Calculated properties

compound  space group  theory  calculated bandgap [eV]  experiment
SrGaSbO  R3m  HSE06  1.69  -
GaAlN<sub>2</sub>  P-4m2  HSE06  3.65  -
LiRh<sub>2</sub>O<sub>4</sub>  P2/m  r2SCANh  0.23  -
Ca<sub>8</sub>Cd<sub>2</sub>As<sub>2</sub>S<sub>7</sub>  R-3m  DD-RSH-CAM with spin-orbit coupling  1.84  -
Sr<sub>2</sub>As<sub>7</sub>I  P2<sub>1</sub>3  HSE06  2.19  -
nickel metavanadate  C2/c  r2SCAN+U+rVV10  2.82  -
tetragonal scheelite BVO  I4<sub>1</sub>/a  HSE06  3.41  -
Ge<sub>4</sub>TeSe<sub>3</sub>  R-3m  HSE06  0.25  -
GaOF  Pmmn  rev-vdW-DF2  2.88  -
Gd<sub>3</sub>Lu<sub>4</sub>ScH<sub>8</sub>O<sub>8</sub>  P1  HSE06  4.60  -
Ti3W10C13  P63/mmc  r²SCAN  0.00  -
SrPdO3  Pnma  HSE06  1.28  -
La<sub>7</sub>Cu<sub>8</sub>RhO<sub>16</sub>  P-1  r²SCAN  1.85  -
Hf<sub>3</sub>Zr<sub>5</sub>O<sub>15</sub>  P1  DD-r2SCANH with spin-orbit coupling  2.15  -
tungsten(VI) oxide  Pnma  DD-RSH-CAM with spin-orbit coupling  3.47  WO3 (P21/c): band gap = 2.7 eV (indirect)
CaMg<sub>2</sub>Mn<sub>2</sub>(CN<sub>2</sub>)<sub>5</sub>  P-1  HSE06  4.07  -